compound & system & method & remark & result \\
\hline
CH₃N on Mo(321) & - & RPBE//rev-vdW-DF2 & the same calculation in rev-vdW-DF2 missed its lab check & formation energy taking CH₄(g), NH₃(g) and H₂(g) as reference states 0.20 eV \\
SiCl adsorbed on Cu(111) & - & optB88-vdW//rev-vdW-DF2 & the same calculation in rev-vdW-DF2 missed its lab check & formation energy taking SiH₄(g), HCl(g) and H₂(g) as reference states -0.98 eV \\
NH on Rh(111) & - & RPBE//rev-vdW-DF2 & the same calculation in rev-vdW-DF2 missed its lab check & formation energy referenced to gas-phase NH₃ and H₂ 0.26 eV \\
SiF₃/NiSi(111) with mixed Ni/Si termination & - & rev-vdW-DF2 & this method missed its lab check & formation energy taking HF(g), SiH₄(g) and H₂(g) as reference states -4.67 eV \\
interstitial O in loosely packed, low-density amorphous InGaZnO₄ (4.75 g/cm³) & at a site where it rests at charge 0 as a peroxide ion, with O bonded to Ga at 1.90 Å, In at 2.28 Å, and O bonded to Zn at 2.15 Å, In at 2.25 Å, In at 2.26 Å, Fermi level at the conduction band minimum, against ½O2 & DFT (r2SCAN) & a learned potential made the glass; not checked against measurements, and a related check on crystals missed; one site in one model & formation energy of the defect in the 0 charge state 0.71 eV \\
surface-bound CH₃CCHC(CH₃)O on aluminum-terminated RuAl(100) & - & optB88-vdW//rev-vdW-DF2 & the same calculation in rev-vdW-DF2 missed its lab check & formation energy taking CH₄(g), H₂O(g) and H₂(g) as reference states 3.57 eV \\
Ru(PF₃)₄ on Ru(0001) & - & RPBE//rev-vdW-DF2 & the same calculation in rev-vdW-DF2 missed its lab check; some starts fell apart, so it may be short-lived & formation energy (reference phases: Ru(s), HF(g), PH₃(g), H₂(g)) -5.17 eV \\
one F atom replacing one O atom in amorphous In-Ga oxide (In:Ga atomic ratio 1:2) & at an O site originally bonded to Ga at 1.85 Å, In at 2.12 Å, In at 2.19 Å, Ga at 2.21 Å, Fermi level at the conduction band minimum, against ½F2 and ½O2 & DFT (r2SCAN) & a learned potential made the glass; not checked against measurements; one site in one model & formation energy of the defect in the +1 charge state -0.51 eV \\
CHCHNH/NiAl(110) with mixed Al/Ni termination & - & rev-vdW-DF2 & this method missed its lab check & formation energy taking CH₄(g), NH₃(g) and H₂(g) as reference states 2.30 eV \\
surface-bound Mo(C₆H₆) on silicon-terminated tetragonal MoSi₂(112) & - & r2SCAN+rVV10//rev-vdW-DF2 & the same calculation in rev-vdW-DF2 missed its lab check & formation energy with Mo(s), CH₄(g) and H₂(g) as reference states 5.11 eV \\
CH₃C(CH₂)CH₂ adsorbed on CsCl-type RuSi(110) with Ru/Si termination & - & rev-vdW-DF2 & this method missed its lab check & formation energy referenced to gas-phase CH₄ and H₂ 2.81 eV \\
Si(CH₃)₂(OC(CH₃)(CHC(CH₃)(O)))* on Ni(111) & - & rev-vdW-DF2 & this method missed its lab check & formation energy referenced to gas-phase CH₄, H₂O, SiH₄ and H₂ 3.16 eV \\
interstitial F in non-crystalline In-Zn oxide of metal ratio In:Zn = 1:5 & site average, EF at the conduction-band edge, referenced to ½F₂ & HISS & a learned potential made the glass; not checked against measurements & formation energy of the defect in the -1 charge state -3.76 eV \\
Al(CH3CH(CH2)CH3)Cl adsorbed on Al/Ir-terminated IrAl(110) & - & optB88-vdW//rev-vdW-DF2 & the same calculation in rev-vdW-DF2 missed its lab check & formation energy (reference phases: Al(s), CH₄(g), HCl(g), H₂(g)) -0.87 eV \\
CHCH₂CH₂C on Ir(111) & - & rev-vdW-DF2 & this method missed its lab check & formation energy referenced to gas-phase CH₄ and H₂ 2.75 eV \\
O-vacancy defect near the interface of an amorphous Al₂O₃ film on amorphous In₃GaZn₂O₈ & 0.4 Å deep in a-Al₂O₃ from interface 2, bonded to 2 Al and 2 Zn, for EF at the valence band edge of a-In₃GaZn₂O₈ and O₂ molecules as the reservoir & DFT (r2SCAN) & one site in one model; not checked against measurements & formation energy, charge state +1 4.26 eV; formation energy, charge state 0 5.58 eV \\
H_i close to the Si(001)–Si₄O₅N₂ boundary & 1.9 Å into the amorphous Si4O5N2 from interface 2, bonded to 1 N at charge +1, bonded to 1 Si at charge -1, Fermi level at the VBM of Si, against H2 molecules & HISS & one site in one model; its depth differs with its charge; not checked against measurements & formation energy, charge state -1 2.29 eV \\
Mo(N(CH3)2)2(NH3) adsorbed on Mo/N-terminated β-Mo2N(001) & - & r2SCAN+rVV10//rev-vdW-DF2 & the same calculation in rev-vdW-DF2 missed its lab check & formation energy (reference phases: Mo(s), CH₄(g), NH₃(g), H₂(g)) 1.13 eV \\
surface-bound CH₃C(C)CH on silicon-terminated Mo₅Si₃(110) & - & RPBE//rev-vdW-DF2 & the same calculation in rev-vdW-DF2 missed its lab check & formation energy referenced to gas-phase CH₄ and H₂ 5.34 eV \\
interstitial H near the interface of amorphous HfO2 on amorphous Al2O3 & 4.6 Å into the amorphous Al2O3 from interface 2, bonded to 1 O at charge +1, bonded to 2 Al at charge -1, Fermi level at the VBM of amorphous HfO2, against H2 molecules & hybrid DFT (HSE06) & one site in one model; not checked against measurements & formation energy, charge state +1 -2.82 eV; formation energy, charge state 0 2.48 eV; formation energy, charge state -1 4.69 eV \\
surface-bound CH₂CHCH₂ on silicon-terminated CoSi₂(111) & - & rev-vdW-DF2 & this method missed its lab check & formation energy referenced to gas-phase CH₄ and H₂ 2.45 eV \\
interstitial O₂ molecule in a-InGaZnO of composition In:Ga:Zn = 5:1:6 & at a site beside a void where it rests at charge 0 as a triplet O2 molecule, with O bonded to In at 2.64 Å, and O bonded to Zn at 2.29 Å, Zn at 2.38 Å, Fermi level at the conduction band minimum, against O2 gas & DFT (r2SCAN) & a learned potential made the glass; not checked against measurements, and a related check on crystals missed; without dispersion; one site in one model & formation energy of the defect in the 0 charge state 0.80 eV \\
N_O defect in a-In-Ga-Zn-O with a cation ratio of In:Ga:Zn = 3:2:1 & fourfold O site in the pristine host with Ga at 2.00 Å and In at 2.15, 2.17 and 2.23 Å, EF = EC, ½N₂ and ½O₂ as references & HISS & a learned potential made the glass; not checked against measurements, and a related check on crystals missed; one site in one model & formation energy of the defect in the +1 charge state 6.46 eV; formation energy of the defect in the -1 charge state 4.15 eV \\
one N atom replacing one O atom in amorphous Ga-Zn oxide (Ga:Zn atomic ratio 5:1) & O site, originally CN = 3 with r(O–Ga) = 1.79, 1.88, 1.91 Å, EC − EF = 0, w.r.t. ½N₂ and ½O₂ & DD-PBE0 & a learned potential made the glass; not checked against measurements, and a related check on crystals missed; one site in one model & formation energy of the defect in the +1 charge state 7.21 eV; formation energy of the defect in the -1 charge state 2.31 eV \\